Calculated properties

| Crystal | Symmetry | System | measured | Theory | Remark | Result |
|---|---|---|---|---|---|---|
| HgZnSe2 | R3m | - | - | GGA-PBE | - | cell length a 4.233 Å; length of lattice vector c 20.94 Å |
| Zn5S3Se2 | C2 | - | - | GGA-PBEsol | - | cell length a 12.21 Å; unit-cell edge length b 5.466 Å; length of lattice vector c 8.639 Å; crystal density 4.729 g cm⁻³; mean NN distance 2.343 Å; mean Se–neighbor distance (4 nearest neighbors) 2.430 Å |
| Pt2ZnAg | P4/mmm | Mg on the Ag site, 1 in 8 | - | r²SCAN | - | density of electronic states g(E) within roughly 0.4 eV on either side of the Fermi level 0.354 states/eV per atom |
| L12 Pd3Pt | Pm-3m | - | - | r²SCAN | - | mixing energy relative to Pd and Pt in the Fm-3m structure -29.07 meV per atom |
| NaBiS2 | R-3m | (11-20) surface, 8.1 Å film | - | GGA-PBEsol | - | EA 3.0 eV |
| zinc-blende gallium(III) nitride | - | Si on the Ga site, 1 in 16 | undoped GaN (zincblende, F-43m): band gap 3.3 eV (0 K, direct) | GGA-PBEsol | - | calculated width of the largest electronic gap close to EF 1.779 eV; calculated HOMO-LUMO energy gap ΔEHL 0.000 eV |
| Ga5AlP2As4 | R3 | neutral P vacancy (next to 4 Ga), 24-atom cell, from the pure elements | - | PBE+D3 | doubtful: it includes the strain energy of another functional's geometry | formation energy E_f 3.2 eV |
| Cu2GaBSe4 | I-4 | - | - | GGA-PBEsol | - | cell length a 5.392 Å; length of lattice vector c 10.45 Å |
| Heusler VFe2Al | - | Mn on the Fe site, 1 in 16 | - | r²SCAN | - | density of electronic states g(E) within roughly 0.4 eV on either side of the Fermi level 0.213 states/eV per atom |
| RbSrCO3F | - | (11-20) film, about 8 Å thick | - | LAK | - | ionization potential 5.7 eV |
| Si2CGe | R3m | - | - | LDA | - | density of electronic states g(E) within roughly 0.4 eV on either side of the Fermi level 0.201 states/eV per atom |
| AgAsO2(001) | C2 | 18.9 Å film | - | r²SCAN | doubtful: it includes the strain energy of another functional's geometry | surface energy γ 0.4 J/m2 |
| FePtPd2Ni4 | Pmm2 | neutral Fe vacancy, under -0.5% of biaxial strain in the (010) plane ({100} on the underlying tetragonal axes), 32-atom cell, from the pure elements | - | GGA-PBEsol | - | formation energy E_f 1.9 eV |
| ordered Ga0.8Al0.2As(100) | I-4 | 9.0 Å film | - | GGA-PBEsol | - | surface energy γ 1.0 J/m2 |
| MoSeTe | R3m | 2D slab, 2 layers | - | optB88-vdW | doubtful | ionization potential 4.4 eV |
| ScGa3O6 | R3 | - | - | PW91 | - | average volume per atom 11 Å³/atom |